Computed values

crystal & symmetry & case & method & remark & result \\
\hline
niobium platinum germanide (NbPtGe) & P6̄m2 & Pt_Ge⁰ defect, 36-atom cell & MS0 & - & mean density of states in a window of roughly ±0.4 eV centred on E_F 0.604 states/eV per atom \\
Al₂NP(112̄0) slab & R3m & 8.7 Å film & GGA-PBEsol & - & electron affinity 4.37 eV \\
Ba₂NH(112̄0) slab & P3̄m1 & 3.9 Å film & r²SCAN & - & E_vac − E_VBM 1.74 eV \\
ZrNi4Cu & F-43m & neutral Cu vacancy, 24-atom cell, from the pure elements & TM & doubtful: it includes the strain energy of another functional's geometry & formation enthalpy 2.19 eV \\